First-principles data

Crystal & Symmetry & Case & Functional & Result & measured \\
\hline
rhombohedral Lu8O8H7F & #160 & at 20 GPa & hybrid DFT (HSE06) & calculated minimum direct band gap 4.375 eV; harmonic average of the effective mass of holes over crystal directions 1.119 m_0 & - \\
triclinic C18H10Cl2 & #2 & at 6 GPa & TASK & calculated minimum direct band gap 1.108 eV & - \\
rhombohedral Nb2Os3Sn2 & #160 & - & hybrid DFT (HSE06) & calculated minimum direct band gap 1.477 eV & - \\
trigonal ordered Cd0.125Hg0.375Zn0.5Se & #156 & - & hybrid DFT (HSE06) & calculated minimum direct band gap 0.728 eV & - \\
monoclinic SrMg2F6 & #12 & - & hybrid DFT (HSE06) & calculated minimum direct band gap 9.297 eV & - \\
monoclinic MoSSe & #8 & - & DFT (LDA) & calculated minimum direct band gap 1.444 eV & - \\
trigonal K2SrO2 & #164 & - & hybrid DFT (HSE06) & calculated minimum direct band gap 0.942 eV & - \\
monoclinic NaAl2S3I & #8 & - & DFT (PBEsol) & calculated minimum direct band gap 2.407 eV & - \\
tetragonal RbLiHgTe2 & #119 & on the lattice of CsLiHgTe2 & MS0 & calculated minimum direct band gap 0.903 eV & - \\
monoclinic ScIn3Se4Te2 & #8 & - & HSE06+D3(BJ) & calculated minimum direct band gap 0.506 eV & - \\
orthorhombic NaSr2Ca2B3N6 & #69 & - & hybrid DFT (HSE06) & calculated minimum direct band gap 3.991 eV; harmonic average of the effective mass of holes over crystal directions 0.762 m_0 & - \\
CdSe & P42/mnm & +1.5% biaxial strain in the (100) plane & DFT (r2SCAN) & calculated minimum direct band gap 1.105 eV & unstrained CdSe (α, P63mc): band gap 1.74 eV (298 K) \\
triclinic C20H28Se4 & #2 & on the lattice of C20H28S4 & DFT (LDA) & calculated minimum direct band gap 0.860 eV & - \\
triclinic C10H6Te2 & #2 & at 0.5 GPa & HSE06+D3 & calculated minimum direct band gap 2.809 eV & - \\
CdPb4Se5 & I4/mmm & on the lattice of CdSn4Se5 & HSE12s & calculated minimum direct band gap 0.794 eV & - \\
monoclinic Te2SeSO8 & #8 & -0.8% uniaxial strain along [100] & hybrid DFT (HSE06) & calculated minimum direct band gap 4.447 eV; strain energy 0.398 meV/atom; uniaxial stress σ (positive in tension) -0.617 GPa & - \\